compound, space group, system, method, remark, result
monoclinic SrPt4P6, "C2/c, No. 15", "silicon incorporated on the phosphorus sublattice (Si_P) (site 3 of 3), substitution level 1/24", vdW-DF3-opt1, doubtful: it includes the strain energy of another functional's geometry, substitution energy 0.82 eV
tetragonal Nb8Rh, "I4/mmm, No. 139", -, PBEsol+DMFT, -, computed band gap 0.00 eV
Hf2ZrTiSe8, P3m1, "neutral Se vacancy (site 8 of 8), 36-atom cell, from the pure elements", r²SCAN+D3(BJ), -, formation energy 3.52 eV
tetragonal Pt3Cu2Al10, "I4/mmm, No. 139", -, DFT-PBEsol, -, density of states within about 0.4 eV of the Fermi level 0.358 states/eV per atom
rhombohedral Sc8ZrN6, "R-3, No. 148", "neutral scandium vacancy (V_Sc) (6-fold site), 30-atom supercell", DFT-PBEsol, -, density of states within about 0.4 eV of the Fermi level 0.389 states/eV per atom
ordered W0.5Mo0.5TeS0.5Se0.5, -, 2D sheet, DFT-r2SCAN, -, energy of mixing from WMoS3Se and WMoTe3Se as such sheets 7.684 meV/atom
monoclinic Ir3Se2Te4(100) surface, "C2/m, No. 12", thickness t = 9.7 Å, DFT-r2SCAN, -, density of states within about 0.2 eV of the Fermi level 0.531 states/eV per atom
fluorite-type PtAl2, Fm-3m, "(311) surface, 7.1 Å film", BEEF-vdW, -, work function 4.66 eV